First-principles data

HSE06 gives interstitial vanadium (V, which isn't a vacancy) in diamond-cubic Ge (Fd-3m) (at the measured lattice, charge +2, spin 3/2, about Td symmetry, nucleus: Ge with 4 Ge at 2.44 to 2.52 Å and 1 V at 2.58 Å, 2.58 Å from the atom with the most spin, mean of 4 alike) (remark: the isotropic part lacks core polarization) a smallest-magnitude principal value of the ⁷³Ge hyperfine tensor of 4.63 MHz, a germanium-73 hyperfine tensor eigenvalue with the middle absolute value of 4.63 MHz and a largest-magnitude principal value of the ⁷³Ge hyperfine tensor of 5.39 MHz.
HSE06 gives an aluminum atom occupying a germanium lattice site next to an aluminum atom occupying a germanium lattice site in alpha-quartz GeO2 (charge -1, spin 1/2, about C1 symmetry, nucleus: Ge with 4 O at 1.71 to 1.76 Å, 3.97 Å from the atom with the most spin) (remark: the isotropic part lacks core polarization) a smallest-magnitude principal value of the ⁷³Ge hyperfine tensor of 1.12 MHz, a germanium-73 hyperfine tensor eigenvalue with the middle absolute value of 1.32 MHz and a largest-magnitude principal value of the ⁷³Ge hyperfine tensor of 1.39 MHz.
HSE06 gives an interstitial manganese atom in zincblende GeSi (F-43m) (an ordered alloy, charge +1, spin 2, about C3v symmetry, nucleus: Ge with 4 Si at 2.39 to 2.47 Å and 1 Mn at 2.83 Å, 2.83 Å from the atom with the most spin, mean of 3 alike) (remark: the isotropic part lacks core polarization) a smallest-magnitude principal value of the ⁷³Ge hyperfine tensor of -1.33 MHz, a germanium-73 hyperfine tensor eigenvalue with the middle absolute value of -1.97 MHz and a largest-magnitude principal value of the ⁷³Ge hyperfine tensor of -2.15 MHz.